Calculated properties

We ran r2SCAN+U on RbSm2NiO5 [Pnma] (remark: 4f moments left out; the magnetic order is undecided) and found that its magnetic moment is 0.1 μB/atom.

When U2TaWN6 [C2/m, #12] is calculated with r2SCAN meta-GGA, the magnetic moment is 0.0 μB/atom.